Simulation summary

| compound | space group | system | theory | surface energy [J m⁻²] |
|---|---|---|---|---|
| Ca-Zn-Ga compound Ca2Zn6Ga | P-3m1 | (0001)-oriented surface, terminated by a half-occupied layer of Ga, with Ca beneath | DFT-r2SCAN | 0.83 |
| BaMnF4 (barium manganese fluoride) | Cmc2_1 | (100)-oriented surface, BaMnF4-terminated, with BaMnF4 beneath | r2SCAN+U | 0.56 |